gaseous ReO2Cl, name: chlorodioxorhenium | G0W0@ωB97X-D3(BJ)//ωB97X-D3(BJ) (remark: not checked against measurements) | binding energy of occupied level 1, counted from the highest, with levels of like energy grouped: 9.7 eV | binding energy of occupied level 2, counted from the highest, with levels of like energy grouped: 12.6 eV | binding energy of occupied level 3, counted from the highest, with levels of like energy grouped: 13.2 eV | binding energy of occupied level 4, counted from the highest, with levels of like energy grouped: 13.3 eV | binding energy of occupied level 5, counted from the highest, with levels of like energy grouped: 14.3 eV | binding energy of occupied level 6, counted from the highest, with levels of like energy grouped: 14.7 eV
diffusion of the pair of substitutional Cl and a vacancy on Si sites along the (011) twin boundary in MnP-type NiSi | RPBE (remark: not checked against measurements) | ΔE_seg (reference: same defect in bulk NiSi, negative = segregation favored): -0.35 eV
short-circuited SrRuO3/PbTiO3/SrRuO3 (001) capacitor with a tetragonal P4mm film and RuO2-terminated electrodes, 17 cation planes thick, ending in PbO, cubic perovskite SrRuO3 strained to fit the film, abrupt single-domain model, with La in place of all the outermost cations at its top interface, polarized away from the top interface, reached by spontaneous reversal from the opposite polarity, at the interface that the polarization points toward | r2SCAN+rVV10 (remark: not checked against measurements; the film reconstructed here) | areal number density of film Pb to electrode Ru contacts: 26.6 per nm² | shortest Pb(film)–Ru(electrode) distance: 3.26 Å | ⟨d⟩ of Pb(film)–Ru(electrode) contacts: 3.26 Å | areal number density of film Pb to electrode Sr contacts: 6.6 per nm² | shortest Pb(film)–Sr(electrode) distance: 3.85 Å | ⟨d⟩ of Pb(film)–Sr(electrode) contacts: 3.85 Å
cubic nickel in #225, free-standing 1.73 nm thick (100) film, 10-layer slab at 300 K, current in the [001] direction | DFT-PBEsol (remark: not checked against measurements; a lower magnetic state may have been missed) | ballistic-limit G/W: 36.6 G₀/nm | ballistic conductance per unit area: 1.64 ×10¹⁵ S/m² | ratio of ballistic conductance per cross-sectional area to that of the bulk: 0.843 | fraction of bulk conductivity at the same constant scattering time: 0.806 | majority-spin ballistic conductance fraction G_maj/(G_maj + G_min): 30 %